Calculated properties

- dimerized Si0.5Ge0.5(100)-(2×1) with all dimer atoms singly capped by chlorine, etch step (*Si)2SiCl2 → the surface without it + SiCl2(g) (SiCl2 leaving; once the site has reacted with 1 HCl), at the Si that starts bonded to Cl at 2.06, Cl at 2.07, Si at 2.36 and Si at 2.38 Å, whose 2.36 Å bond breaks, whose 2.38 Å bond breaks, 1.22 nm² cell: r2SCAN+rVV10 (remark: includes the strain of a crowded layer; its k-points omit Γ, so the gap may be too wide; one random arrangement of the alloy; other bonds change too) highest occupied orbital energy ε_HOMO of the slab relative to E_vac (post-step, any volatile product removed) -6.32 eV, slab LUMO energy vs. vacuum after reaction, with any gas-phase product removed -5.59 eV
- amorphous SiO2 with a surface OH density of 4.1 nm⁻², reaction (O)2Zr(C5H5)(NMe2)* + H2O → (O)2Zr(C5H5)(OH)* + HNMe2 (co-reactant's ligand exchange; following O-H* + ZrCp(NMe2)3 → O-Zr(C5H5)(NMe2)2* + HNMe2 and then O-H* + O-Zr(C5H5)(NMe2)2* → (O)2Zr(C5H5)(NMe2)* + HNMe2; the grafted Zr is bonded to two O of the surface), cell area 1.45 nm²: r2SCAN+rVV10 (remark: one patch of a glass that a learned potential made; the reference surface relaxed to a lower form) highest occupied level of the slab relative to the vacuum level before the reaction -5.46 eV, slab ε_LUMO referenced to the vacuum level (before reaction) -1.43 eV, change in outward dipole moment per cell from the initial surface to the transition state -0.06 e Å, Hirshfeld charge Q_Hirsh (reacting Zr, TS) 1.02 e